Calculated properties

| compound | space group | case | theory | remark | result |
|---|---|---|---|---|---|
| a-SiO<sub>2</sub>/a-InGaZnO<sub>4</sub> stack (model 2) | - | O atom (bonded to 1 H at 0.97 Å, 1 Zn at 1.94 Å and 1 In at 2.15 Å; bonded to the added H; 1.8 Å into the amorphous InGaZnO4 from the interface) at Cu on Ga's site with added H (charge -1; 3.7 Å into the amorphous InGaZnO4 from the interface) in a stack | HSE | one small model of the interface; includes a wider rearrangement of the stack; a lower structure may be missing | oxygen partial atomic charge (IAO scheme, ground state) -0.90 e |
| rutile SnO2 | P42/mnm | F on O's site next to In on Sn's site, charge +1, spin 1/2, about Cs symmetry, nucleus: Sn with 5 O at 2.00 to 2.06 Å and 1 F at 2.17 Å, 3.91 Å from the atom with the most spin | HSE | - | spin-up minus spin-down electron count in the atom's Voronoi cell 0.000 electrons |
| missing Ga atom near the Al<sub>2</sub>O<sub>3</sub>/Ga-terminated GaAs(001) interface | - | 6.1 Å deep in GaAs, measured from interface 1 (upper cation-terminated (001) face of GaAs against Al<sub>2</sub>O<sub>3</sub>), 4 As neighbours | r²SCAN | one site in one model; not converged with the cell's size; the same calculation in HSE06 missed its lab check | (-2/-3) charge transition level above the VBM of GaAs 0.53 eV |
| corundum (Al<sub>2</sub>O<sub>3</sub>) | - | point defect C<sub>O</sub>, spin magnetic moments of 1 and 0 μB in charge states +5 and +4, respectively, metastable in charge state +4 | DD-r2SCAN | it has rearranged away from the named sites; one charge is never the lowest (negative U); the same atoms are lower as another defect; an unsure charge correction; such values missed their lab check | full width at half maximum of the emission band at 0 K for electron capture at charge +5 0.88 eV |
| solution-phase reaction S(O)<sub>2</sub>(OH)(OOH) + GeH<sub>3</sub>(GeH<sub>3</sub>) → H<sub>2</sub>SO<sub>4</sub> + GeH<sub>2</sub>(OH)(GeH<sub>3</sub>) (solvent: water) | - | 1 M in pure H2O, no dissociation, no explicit solvent waters | r2SCAN-D4/SMD//B3LYP-D4 | checked against only a few measurements | ΔG of reaction (25 °C) -363.9 kJ/mol |
| adsorbed NO on the (100) surface of rhodium | - | cell cross-section 1.16 nm^2 | rev-vdW-DF2 | a forced packing, past saturation | mean adsorption energy (per adsorbate, negative for favorable adsorption) at a surface density of 14.6 nm⁻² -2.09 eV |
| GaN | - | Li<sub>Ga</sub>-B<sub>Ga</sub>, charge -2, C1 symmetry, local vibrational mode: the 7th highest of 8 found about its light atoms, in a phonon gap | r²SCAN | its lab check passed, but had no case like this; further local modes may be missing | change in harmonic wavenumber when the defect's boron-11 atom is replaced by boron-10 3.2 1/cm |
| Cu | Fm-3m | solute Co on the (111) surface, unreconstructed, with the A step (close-packed, with a square microfacet), on the vicinal (557) surface with terraces 12.4 Å wide, one Co per 7.6 Å of step, with Co in place of a step-edge Cu atom | RPBE on rescaled PBEsol geometries | - | magnetic moment on the Co atom 1.8 μB |
| surface step SiH<sub>4</sub>* + Cl* ⟶ SiH<sub>3</sub>* + HCl* on Mo<sub>5</sub>Si<sub>3</sub>(110) terminated by Si | - | - | rev-vdW-DF2 | this method missed its lab check; only an estimate, as no saddle converged | ΔE‡ from the separately adsorbed reactants 2.00 eV |
| I/Nb(110) with 13.0 I atoms nm⁻² adsorbed on the originally clean surface | - | removal of one surface atom as NbI2(g), 0.92 nm^2 surface supercell | r2SCAN+rVV10 | not checked against measurements; a rebuilt layer, which a real surface needn't reach; an upper bound | lowest removal energy found among the sites, with any ligands supplied by the surface 3.73 eV |
| substrate-free Hf<sub>0.5</sub>Zr<sub>0.5</sub>O<sub>2</sub> film with a thickness of 6 cation layers, cut parallel to the (100) plane of the polar Pca21 crystal | - | polar axis c, Hf and Zr in alternate planes, 1×2 cell, bare, doped with 1 Ta for Hf and 1 N for O per 51 Å² cell, dopants in the middle layers | r2SCAN on r2SCAN+rVV10 geometries | not checked against measurements; the doped film is only metastable | E<sub>sol</sub> relative to monoclinic TaON (taken up) and monoclinic HfO<sub>2</sub> (given off) 0.490 eV per Ta |
| a free-standing (001) film of 6 cation layers cut from polar orthorhombic (Pca21) ZrO2 | - | polar axis c, bare, faces named by its polarization as cut | HSE06 on r2SCAN+rVV10 geometries | not checked against measurements; the film left that phase as it relaxed, and what it became depends on the search | surface excess energy per unit area relative to the parent crystal, averaged over both sides 1.276 J m-2; ΔE<sub>tot</sub> w.r.t. the bulk P21/c phase 416.9 meV per cation |
| amorphous phase of InGaZnO<sub>4</sub> (3 K/ps quench) | - | Zn atom (neighbours O at 1.93, 2.02, 2.04 and 2.25 Å; H at 1.82 Å; nearest metal In at 2.80 Å; 1.82 Å from the defect) at an O vacancy with one H 2.2 Å away (charge -1; as H on metal; the missing O was bonded to 1 In, 1 Ga and 2 Zn; the metals nearest to the vacant site are Ga at 1.7 Å, Zn at 1.8 Å, Zn at 2.3 Å, In at 2.4 Å and Zn at 2.9 Å) | LAK ΔSCF on r2SCAN geometries | not checked against measurements; a learned potential made the glass; metals trap two of the electrons, and in HSE06 such forms are almost never as stable as charge +1; without the cell's charged background, about 0.2 eV higher per unit of positive charge | ΔBE(Zn 2p) relative to the Zn mean in the defect-free film -0.08 eV |
| amorphous InGaZnO_x (In/Ga/Zn molar ratio 4/2/3) | - | In atom (with a share of the trapped electrons; neighbours O at 2.11, 2.12, 2.17 and 2.20 Å; nearest metal Zn at 2.60 Å; 2.17 Å from the defect) at an O vacancy with one H 3.7 Å away (charge -1; as H on metal; the missing O was bonded to 1 In, 1 Ga and 2 Zn; the metals nearest to the vacant site are Zn at 1.6 Å, In at 2.0 Å, In at 2.2 Å, Zn at 2.3 Å and Ga at 3.0 Å) | HSE06 ΔSCF on r2SCAN geometries | not checked against measurements; a learned potential made the glass; it may ionize in a larger cell; metals trap two of the electrons, and in HSE06 such forms are almost never as stable as charge +1; without the cell's charged background, about 0.2 eV higher per unit of positive charge | ΔBE(In 3d) relative to the In mean in the defect-free film -0.09 eV |
| cubic Sc2O3 | Ia-3 | Al on Sc's site next to F on O's site, charge -1, on the Sc site with 6 O at 2.12 Å, atom: Sc with 5 O at 2.06 to 2.31 Å and 1 F at 2.19 Å, 2.2 Å from the defect | PBEsol ΔSCF on r2SCAN geometries | such values missed their lab check, which had only other elements; less sure, as charge may have moved towards the hole | ΔE<sub>B</sub>(Sc 2p) relative to the same site in the perfect lattice -1.68 eV; Sc 2p BE shift referenced to the mean over Sc sites in the pristine host -1.70 eV |
| a-Al<sub>2</sub>O<sub>3</sub>/a-In<sub>3</sub>GaZn<sub>2</sub>O<sub>8</sub> stack | - | Zn atom (bonded to 4 O at 1.88 to 2.02 Å; 1.5 Å from the defect's centre; 2.3 Å into the amorphous In3GaZn2O8 from the interface) at an In vacancy with added H (charge -2; 2.3 Å into the amorphous In3GaZn2O8 from the interface) in a stack | HSE | one small model of the interface; includes a wider rearrangement of the stack; atoms move off their sites | zinc partial atomic charge (IAO scheme, ground state) 1.51 e |
| amorphous Ga-Zn oxide (Ga:Zn = 2:1) | - | O atom (neighbours Ga at 1.90 Å (which has 4 O), Ga at 1.93 Å (5 O), Zn at 2.05 Å (6 O), Zn at 2.12 Å (4 O)), defect-free, quenched sample 1, 1 eV broadening, energy scale calibrated to ZnO's measured peak | r2SCAN with a full core hole | not checked against measurements; a learned potential made the glass | O K-edge σ<sub>abs</sub> at peak 1 of 5 1.05 Mb; absolute height of the 2nd of 5 peaks in the oxygen K-edge absorption spectrum 1.06 Mb; peak absorption cross section σ<sub>peak</sub> at the oxygen K edge (3rd peak out of 5) 0.94 Mb; O K-edge absorption cross section at the 4th of 5 peaks 0.53 Mb; O K-edge absorption cross section at the 5th of 5 peaks 0.36 Mb |
| near-interface hydrogen interstitial in a-Al<sub>2</sub>O<sub>3</sub>/bixbyite-In<sub>2</sub>O<sub>3</sub>(001) | - | distance to interface 2 = 0.6 Å, in a-Al<sub>2</sub>O<sub>3</sub>, CN(O) = 1 at q = +1, CN(Al) = 2 at q = -1 | HISS | one site in one model; shallow levels aren't counted | most stable charge state from the valence-band maximum to the conduction-band minimum of bixbyite In<sub>2</sub>O<sub>3</sub> 1 e |
| otherwise H-covered Si(001)-2×1 | - | band of the Ge-B stretch of BH2 bonded to Ge and Si (mixed with the bend of SiH bonded to B and two Si; skeletal bend at SiH bonded to B and two Si; the lower in wavenumber of 2 such; one mode per cell) at the reacting site after the step BH3(g) → BH2* + H* (at the two atoms of one dimer (bare Si and bare Ge)), 2.4 nm² cell | r2SCAN+rVV10 | other bonds also changed, which the equation doesn't show; the product may have lower forms | average interatomic distance in the bonds that stretch 1.990 Å; Cartesian IFC between the bonded atoms in the bond direction 11.2 eV/Å²; portion of the band attributable to the stated motion 45 % |
| Si–O bond cleavage in SiF<sub>3</sub>-OSn(OH)<sub>3</sub> (tin silicate cluster model) by HF with H<sub>3</sub>O⁺ in aqueous solution | - | associative route in 1 M pre-associated etchant with 3 extra explicit solvent waters | PBE0-D3(BJ)/SMD//B3LYP-D4 | this method missed its lab check; the metal has fewer neighbors than in many solids, so may react far more easily than its film; the metal may hold too few waters; forms with a further bridge, which can be much lower, were left out | Δ‡G at 25 °C (greatest increase from the reactants or any preceding local minimum) 30.0 kJ/mol; log10 of the per-bond transition state theory rate in s⁻¹ at 25 °C with 1 M preformed etchant complex 7.5 |
| Al<sub>3</sub>Hf | I4/mmm, tetragonal | substrate-free layer, 2.96 nm thick, parallel to the (101) plane, D0₂₂ structure, 33 atomic layers, Al-terminated on both faces with the cut 0.90 Å above the next Al layer, 300 K, current along [010] | RPBE on rescaled r2SCAN geometries | not checked against measurements; partly reconstructed from the ideal cut | conductance per unit width in the ballistic limit 15.9 G₀/nm; ballistic conductance per unit area 0.410 ×10¹⁵ S/m²; bulk-normalized ballistic conductance per area 0.804; conductivity relative to bulk at the same constant relaxation time 0.678 |
| amorphous InGaZnO_x (In/Ga/Zn molar ratio 4/1/1) | - | O atom (of those within 4 Å) whose 1s level changes most at an O vacancy (charge 0) | LAK with a full core hole on r2SCAN geometries | such values missed their lab check; a learned potential made the glass; some sites may ionize in a larger cell; some sites aren't minima in HSE06; some sites include a lasting rearrangement of the glass | O K-edge NEXAFS onset shift from the defect-free reference at the same atom, averaged over 3 sites with 3 In nearest neighbors -0.14 eV; site-averaged O K-edge onset shift ΔE<sub>onset</sub> for O bonded to 3 In and 1 Zn (3 sites, relative to the same atom in the defect-free cell) -0.74 eV; O K-edge NEXAFS onset shift from the defect-free reference at the same atom, averaged over 6 sites with 4 In nearest neighbors -0.38 eV; first-moment (centroid) shift ΔE of the O K-edge absorption versus the same atom in the defect-free host, mean for 25 sites -0.10 eV; defect-induced shift of the O K-edge XAS centroid for the same atom (lowest of 25 sites) -0.35 eV; O K-edge XANES centroid shift vs. the same atom without the defect (max of 25 sites) 0.29 eV |
| a-InGaO (In:Ga = 2:1) | - | In atom (bonded to 5 O; 3.91 Å from the defect) at interstitial H (charge -1; as H on metal; nearest metals In at 1.8 Å, In at 2.0 Å, Ga at 2.4 Å, Ga at 3.3 Å and Ga at 3.6 Å) | LAK on r2SCAN geometries | such values missed their lab check, which had only other elements; a learned potential made the glass; usually not the lowest form at this charge; the sign means little, as η is near 1 | quadrupole coupling constant C_Q of ¹¹⁵In 264 MHz |
| amorphous InGaZnO_x (In/Ga/Zn molar ratio 3/2/1) | - | O atom (bonded to 2 In and 1 Ga; to 3 In and 1 Ga without the defect; 3.02 Å from the defect) at an O vacancy holding one H (charge -1; as H on metal; the missing O was bonded to 4 In; nearest metals In at 1.9 Å, In at 2.1 Å, In at 2.4 Å, In at 2.9 Å and Ga at 3.5 Å) | HSE06 on r2SCAN geometries | such values missed their lab check; a learned potential made the glass; it may ionize in a larger cell; metals trap two of the electrons, and in HSE06 such forms are almost never as stable as charge +1 | oxygen-17 quadrupolar coupling C_Q 2.91 MHz |